First-principles data

[r²SCAN+rVV10] Pm-3m NiAl(110) on R-3c TeO3(12-32): minimum atom–atom distance between film and substrate = 1.77 angstrom, interface dipole = -1.61 eV
[r²SCAN+rVV10] MnPS3 (001) on a ZnSiN2 (100) substrate: ideal work of separation (W_sep) = 0.453 J m⁻², minimum atom–atom distance between film and substrate = 2.94 angstrom, interface dipole = -0.158 eV
[DFT (r2SCAN)] TiGe (space group Pnma, No. 62): work of adhesion W_ad on Cu(001) (r2SCAN) = 2.34 J m⁻², γ_int with Cu(001) (r2SCAN) = 0.53 J m⁻², r2SCAN wetting ratio with Cu(001) = 0.67
[r²SCAN+rVV10] Zn (0001) deposited on baddeleyite-type ZrO2 (001) (remark: this method failed a lab check: a work of adhesion's change between two substrates): separation work = 0.640 J m⁻², work of adhesion (capped at twice the metal surface energy) = 0.640 J m⁻², contact angle = 83.8 deg